## Ba$_{4}$GeBr$_{4}$ (#215)
PBE results
formation energy: -1.66 eV per atom

## chalcopyrite CuInSe$_{2}$
PBE+D2 results
remark: doubtful: it includes the strain energy of another functional's geometry
formation energy: -0.29 eV per atom
observed: formation enthalpy -200 kJ/mol

## CaFe$_{2}$ZrO$_{6}$ (#146)
LDA results
remark: doubtful: it includes the strain energy of another functional's geometry
formation energy: -2.51 eV per atom

## PdPtS$_{2}$ (#160)
rev-vdW-DF2 results
formation energy: -0.28 eV per atom